Simulation summary

derived from a search for surface states (r2SCAN) gives Ba3Mg6Bi5Sb in P31m a surface-to-bulk band gap ratio (semilocal DFT) of 100 %.

derived from a search for surface states (r2SCAN) predicts that Rb2PtI4Cl2 in I4/mmm has a surface-to-bulk band gap ratio (semilocal DFT) of 98 %.

derived from a search for surface states (r2SCAN) predicts that chalcopyrite copper gallium ditelluride has a surface-to-bulk band gap ratio (semilocal DFT) of 100 %.